Computed values

With r²SCAN+SOC, we obtain for the TiTaSb (001) surface (I4/mmm) (d_slab = 14.3 Å) a surface energy σ of 0.82 J/m^2.
Calculations on the (100) surface of Co2Pt3Ni4 (C2/m) (10.4 Å film) with DFT-PBEsol yield a surface energy σ of 2.79 J/m^2.
Calculations on the Mo2RhNi (110) surface (Pmmm) (d_slab = 11.0 Å) with r²SCAN+rVV10 yield a surface energy σ of 2.95 J/m^2.
With DFT (LDA), we obtain for the (100) surface of BaAuNiSn2 (P4/nmm) (4.7 Å film) (remark: doubtful: it includes the strain energy of another functional's geometry) a surface energy σ of 0.80 J/m^2.
Calculations on the Rb2HOBr (010) surface (P2_1/m) (d_slab = 4.4 Å) with DFT-PBEsol yield a surface energy σ of 0.20 J/m^2.
Calculations on the Sc3Hf2NbN6 (010) surface (C2/m) (d_slab = 14.1 Å) with DFT (LDA) (remark: doubtful: it includes the strain energy of another functional's geometry) yield a surface energy σ of 3.37 J/m^2.
With DFT-HSE06, we obtain for the BaSr3Pd (110) surface (Cmc2_1) (d_slab = 7.4 Å) (remark: doubtful: it includes the strain energy of another functional's geometry) a surface energy σ of 0.47 J/m^2.
Calculations on the ZrAuCu (11-20) surface (P-6m2) (d_slab = 8.9 Å) with HISS (remark: doubtful: it includes the strain energy of another functional's geometry) yield a surface energy σ of 1.98 J/m^2.
With WC, we obtain for the K2MgGeS4 (100) surface (I-42m) (d_slab = 3.8 Å) (remark: doubtful: it includes the strain energy of another functional's geometry) a surface energy σ of 0.33 J/m^2.
With HSE03, we obtain for the Ti5MnRh4 (101) surface (P4/mmm) (d_slab = 5.8 Å) (remark: doubtful: it includes the strain energy of another functional's geometry) a surface energy σ of 2.64 J/m^2.
Calculations on the Ca2AuBi (110) surface (Fm-3m) (d_slab = 10.6 Å) with DFT-PBEsol yield a surface energy σ of 0.59 J/m^2.
With optB86b-vdW, we obtain for the SnGe2SeTe2 (010) surface (Cm) (d_slab = 4.2 Å) (remark: doubtful: it includes the strain energy of another functional's geometry) a surface energy σ of 0.34 J/m^2.
Calculations on the Mg4SeTe3 (11-20) surface (R3m) (d_slab = 4.5 Å) with DFT-HSE06 yield a surface energy σ of 0.30 J/m^2.
With N12-SX, we obtain for the RbKS (010) surface (Pnma) (d_slab = 9.9 Å) (remark: doubtful: it includes the strain energy of another functional's geometry) a surface energy σ of 0.29 J/m^2.
Calculations on the (110) surface of beta-PtO2 (Pnnm) (12.7 Å film) with SevenNet-l3i5 (machine-learned potential) yield a surface energy σ of 1.02 J/m^2.
With DFT-HSE06, we obtain for the YbAu2 (110) surface (I4/mmm) (d_slab = 5.2 Å) (remark: doubtful: it includes the strain energy of another functional's geometry) a surface energy σ of 0.54 J/m^2.
With DFT-PBEsol, we obtain for the Mn5Ir (10-10) surface (P-62m) (d_slab = 11.3 Å) a surface energy σ of 3.58 J/m^2.
Calculations on the Ca2Hf3O8 (100) surface (C2/m) (d_slab = 10.5 Å) with DFT-r2SCAN yield a surface energy σ of 0.85 J/m^2.
With DFT-HSE06, we obtain for the La2Ni3Si2 (001) surface (C2/m) (d_slab = 17.8 Å) (remark: doubtful: it includes the strain energy of another functional's geometry) a surface energy σ of 1.31 J/m^2.
Calculations on the (111) surface of Mg2C (Fm-3m) (15.7 Å film) with HSE12s (remark: doubtful: it includes the strain energy of another functional's geometry) yield a surface energy σ of 0.98 J/m^2.
With PET-OMat-S (machine-learned potential), we obtain for the (11-20) surface of MnSe (P63/mmc) (9.4 Å film) (remark: not the ground state) a surface energy σ of 0.50 J/m^2.
With PET-MAD-S 1.6 (machine-learned potential), we obtain for the Y3ScC2Se2 (11-20) surface (P3m1) (d_slab = 3.7 Å) a surface energy σ of 1.01 J/m^2.
With DFT-PBEsol, we obtain for the (110) surface of Ca3Ir2B (C2/c) (12.2 Å film) a surface energy σ of 1.00 J/m^2.
Calculations on the In5N3As2 (11-20) surface (R-3m) (d_slab = 5.2 Å) with DFT-r2SCAN yield a surface energy σ of 0.74 J/m^2.